Formula & Case & Functional & Remark & Energy of a shear domain wall (Frenkel-Kontorova model) [eV/nm] & Energy of a tensile domain wall (Frenkel-Kontorova model) [eV/nm] & Width of a tensile domain wall (Frenkel-Kontorova model) [nm] \\
\hline
WSSe bilayer sliding from AbA BcB to AbA CaC stacking, lower layer Se-W-S and upper layer S-W-Se from the bottom & +2% in-plane biaxial strain, sites labeled bottom to top, uppercase for anions and lowercase for cations & r2SCAN+rVV10 & not checked against measurements & 0.932 & 1.485 & 6.42 \\
bilayer of BiTeI (I-Bi-Te from the bottom) on BiTeI (Te-Bi-I from the bottom) sliding from AbC AcB to AbC BaC stacking & stacking listed bottom to top, anions in uppercase & rev-vdW-DF2 & not checked against measurements; sensitive to the choice of valence shells & 0.444 & 0.740 & 5.09 \\
an antiparallel bilayer of Sb2Te3 sliding from AbCaB CbAcB to AbCaB AcBaC stacking & sites lettered from the bottom, anions in capitals & LDA & not checked against measurements & 1.060 & 1.747 & 4.61 \\
a parallel bilayer of GaS sliding from AbbA BccB to AbbA CaaC stacking & at -4% biaxial strain, sites lettered from the bottom, anions in capitals & LDA & not checked against measurements & 0.681 & 1.153 & 8.43 \\
GaSe-type Ga2SSe homobilayer with S-terminated inner faces, Se-terminated outer faces and Ga pairs mid-layer, sliding from the AbbA BccB to the AbbA CaaC stacking & stacking listed bottom to top, anions in uppercase & optB86b-vdW & not checked against measurements; sensitive to the choice of valence shells & 0.716 & 1.154 & 6.47 \\